HISS run on interstitial H in amorphous In-Ga-Zn oxide (In:Ga:Zn = 1:4:1), 174-atom sample no. 8, Fermi level at the conduction band minimum, against ½H2 (remark: a learned potential made the glass; not checked against measurements) finished: defect formation energy at the lowest-energy site (q = -1, only the hydride counted for q = -1) = -0.12 eV
r²SCAN with a full core hole run on amorphous In-Ga oxide (In:Ga = 3:1), O atom (neighbours In at 2.06 Å (which has 5 O), In at 2.09 Å (4 O), In at 2.14 Å (6 O); 3.53 Å from the defect) at an O vacancy (charge +2; the missing O was bonded to 3 In; nearest metals In at 2.5 Å, In at 2.6 Å, In at 2.9 Å, Ga at 3.1 Å and In at 3.2 Å), 1 eV broadening, energy scale calibrated to ZnO's measured peak (remark: such values missed their lab check; a learned potential made the glass; includes a lasting rearrangement of the glass) finished: O K-edge absorption onset at a cross section of 0.25 Mb = 531.05 eV, center of mass of the O K-edge XAS spectrum between 528 and 548 eV = 538.28 eV, photon energy of the 1st of 5 absorption maxima at the oxygen K edge = 532.7 eV, energy position of oxygen K-edge XANES peak 2 of 5 = 536.1 eV, photon energy at the 3rd of 5 O K-edge absorption maxima = 540.9 eV, location of the 4th of 5 maxima in the O K-edge absorption cross-section = 544.4 eV
r²SCAN on HSE06 geometries run on m-HfO₂, Y-C pair (Y_Hf–C_O), charge +2, spin 1/2, on the O site with 3 Hf at a mean 2.08 Å, about C1 symmetry, nucleus: Y with 6 O at 2.14 to 2.29 Å and 1 C at 2.66 Å, part of the defect, 2.66 Å from the atom with the most spin finished: spin density integrated over the atom's Voronoi cell = -0.001 electrons
rev-vdW-DF2 run on *CH₃NH₂ → *CH₂NH₂ + *H on NiAl(100) (Al-terminated) (remark: this method missed its lab check) finished: forward activation barrier from the adsorbed reactant = 1.22 eV, apparent activation energy relative to the gas-phase reactant = -0.26 eV
ωB97M-V/SMD//B3LYP-D4 run on the aqueous cleavage of the Zr-O bond of Zr(OH)3-OZr(OH)3 (a cluster model of ZrO2) by NH2OH (by its O), 3 further explicit waters, etchant at 1 mol/L, a path on which the metal first binds the new group (remark: this method missed its lab check; the metal has fewer neighbors than in many solids, so may react far more easily than its film; the metal may hold too few waters; ωB97M-V's barriers on metals are below measured ones; forms with a further bridge, which can be much lower, were left out) finished: gas-phase electronic energy component of the Gibbs free energy of activation at 25 °C = 78.8 kJ mol⁻¹, continuum solvation component of the Gibbs free energy barrier at 25 °C = -24.6 kJ mol⁻¹, vibrational zero-point term in the activation Gibbs energy at T = 25 °C = -1.2 kJ mol⁻¹, thermal contribution to the activation enthalpy (excluding zero-point energy) at 25 °C = -1.8 kJ mol⁻¹, ΔG‡ − ΔH‡ at 25 °C (entropic term, −TΔS‡) = 2.6 kJ mol⁻¹
HISS run on interstitial C atom close to the interface between SiO₂ and 4H-SiC(112̄0), 0.7 Å deep in the 4H-SiC at interface 2, +2 charge state bonded to 1 C + 3 Si, -2 charge state bonded to 1 C + 3 Si (remark: one site in one model; includes a wider rearrangement of the stack; the defect moves or rebonds away from this site; not converged with the cell's size; its depth differs with its charge; the same calculation in HSE06 missed its lab check) finished: effective correlation energy U (negative for negative-U behavior), charge state +1 = 1.14 eV, effective correlation energy U (negative for negative-U behavior), charge state 0 = 1.75 eV
DFT (PBEsol) run on OH-terminated α-cristobalite SiO₂(101) with 4.9 single Si-OH groups per nm², band of the bend of OH bonded to Si (mixed with the Si-O stretch of OH bonded to Si; motion of the slab's own bonds; the lower in wavenumber of 2 such; 4 modes per cell) at the reacting site before the step O-MoOCl3* + H2O → O-MoOCl2(OH)* + HCl (earlier: MoOCl4 binds at O-H and loses Cl as HCl), computational cell 1.6 nm² in area (remark: not checked against measurements) finished: out-of-plane IR intensity per cell = 110 km/mol
optB86b-vdW on r²SCAN geometries run on OsAl [Pm3̄m], Si substitutional on Al, rich limits from the elemental reference phases or the onset of spontaneous vacancy formation, neglecting secondary compound phases (remark: not checked against measurements) finished: defect formation energy of dissolved Si, Os-rich chemical potentials, bulk Si reference = -0.94 eV, defect formation energy of dissolved Si, Al-rich chemical potentials, bulk Si reference = -0.20 eV